Computed values

compound & system & method & remark & Rh–C distance in the transition state, breaking bond [Å] & magnitude of the imaginary vibrational wavenumber at the saddle point, slab kept rigid [cm^-1] & net Bader charge of the adsorbate at the transition state [e] & E$_{ZPE}$(TS) − E$_{ZPE}$(IS) [eV] \\
\hline
the reaction Rh(cod)(Cp)* → Rh(cod)* + (Cp)* on Rh(111) precovered with 10.2 H per nm² & 1.57 nm² cell, cod: 1,5-cyclooctadiene & rev-vdW-DF2 & the saddle is mainly another motion than the bond's breaking & 2.39 & 77 & 0.19 & -0.03 \\